Computed values

[r2SCAN+rVV10] bilayer of GaSe-type GaInS2 (S-In-Ga-S from the bottom) on ZrS2 in AbC BaaB stacking, stacking listed bottom to top, anions in uppercase, layers strained to a common in-plane lattice constant (remark: not checked against measurements): energy relative to AbC AccA stacking = 12.61 meV per unit cell, interlayer spacing between the facing atomic planes = 3.115 Å, electrostatic potential step (vacuum above minus below) = 396.7 mV, interlayer shear mode of rigid layers = 13.5 cm-1, interlayer breathing mode of rigid layers = 32.0 cm-1, electron transfer from the lower layer to the upper = 0.73 ×10¹² cm⁻²
[LDA] bilayer of GaSe-type GaInSe2 (Se-In-Ga-Se from the bottom) on ZrSe2 in AbC CbbC stacking, stacking listed bottom to top, anions in uppercase, layers strained to a common in-plane lattice constant (remark: not checked against measurements): energy relative to AbC AccA stacking = 71.42 meV per unit cell, interlayer spacing between the facing atomic planes = 3.518 Å, electrostatic potential step (vacuum above minus below) = 435.7 mV
[r2SCAN+rVV10] bilayer of GaSe-type GaInS2 (S-In-Ga-S from the bottom) on SnS2 in AbC CbbC stacking, stacking listed bottom to top, anions in uppercase, layers strained to a common in-plane lattice constant (remark: not checked against measurements): energy relative to AbC AccA stacking = 71.16 meV per unit cell, interlayer spacing between the facing atomic planes = 3.743 Å, electrostatic potential step (vacuum above minus below) = 414.3 mV
[LDA] antiparallel bilayer of GaSe-type AlS on HfS2 in AbC CbbC stacking, stacking listed bottom to top, anions in uppercase, layers strained to a common in-plane lattice constant (remark: not checked against measurements): energy relative to AbC AccA stacking = 57.58 meV per unit cell, interlayer spacing between the facing atomic planes = 3.514 Å, electrostatic potential step (vacuum above minus below) = 200.2 mV
[r2SCAN+rVV10] bilayer of GaSe-type GaInS2 (S-Ga-In-S from the bottom) on HfSe2 midway between AbC AccA and AbC BaaB stacking, stacking listed bottom to top, anions in uppercase, layers strained to a common in-plane lattice constant (remark: not checked against measurements): energy relative to AbC AccA stacking = 19.16 meV per unit cell, interlayer spacing between the facing atomic planes = 3.269 Å, electrostatic potential step (vacuum above minus below) = -367.2 mV